First-principles data

## Hf4Ir3Cu (Pmm2, orthorhombic)
DFT (r2SCAN) results
average QTAIM atomic volume of Hf: 13.3 Å3
average QTAIM atomic volume of Ir: 23.5 Å3
average QTAIM atomic volume of Cu: 17.6 Å3

## Ca5Pt2Sn (I4/mcm)
DFT (r2SCAN) results
N_3d(EF) of Ca in states/(eV·Ca atom): 0.36
N_5d(EF) of Pt in states/(eV·Pt atom): 0.12
N_5s(EF) of Sn in states/(eV·Sn atom): 0.032
N_5p(EF) of Sn in states/(eV·Sn atom): 0.48

## Ti7Sn4 (R-3m, rhombohedral)
DFT (r2SCAN) results
formation enthalpy: -0.36 eV atom⁻¹

## AgZnInF6 (P-31c, trigonal)
DFT (r2SCAN) results
elastic stiffness C11: 106 GPa
elastic stiffness C12: 69.9 GPa
elastic stiffness C13: 38.7 GPa
elastic stiffness C33: 41.1 GPa
elastic stiffness C44: 13.4 GPa
elastic stiffness C15: 5.4 GPa

## SrCo(CO3)2 (P-1)
r²SCAN+U results
total magnetic moment per atom: 0.00 μ_B/atom

## K2Tl2CrCl6 (C2/m, monoclinic)
r²SCAN+U+rVV10 results
formation enthalpy: -1.56 eV atom⁻¹

## Ca2RhPt3Si4 (P-4m2, tetragonal)
DFT (r2SCAN) results
average QTAIM atomic volume of Ca: 12.6 Å3
average QTAIM atomic volume of Rh: 19.5 Å3
average QTAIM atomic volume of Pt: 25.2 Å3
average QTAIM atomic volume of Si: 12.5 Å3

## Sc2NiP2 (P63/mmc, hexagonal)
DFT (r2SCAN) results
elastic stiffness C11: 228 GPa
elastic stiffness C12: 103 GPa
elastic stiffness C13: 87.5 GPa
elastic stiffness C33: 152 GPa
elastic stiffness C44: 74.1 GPa